Calculated properties

* single tungsten adatom on Ru(0001) whose surface layer is a quarter Ge: DFT (PBEsol) (remark: the added element's arrangement is assumed) energy change on exchange with a surface atom -2.363 eV
* Ru/Au(111) (single adatom, 1.5% biaxial tensile strain): r2SCAN+rVV10 energy change on exchange with a surface atom -0.867 eV
* single Ni atom adsorbed on Mo(100): DFT (PBEsol) energy change on exchange with a surface atom 0.034 eV
* single Zn atom adsorbed on Cu(100): r2SCAN+rVV10 energy change on exchange with a surface atom 0.257 eV
* single Al atom adsorbed on Ir(110): DFT (PBEsol) energy change on exchange with a surface atom 0.349 eV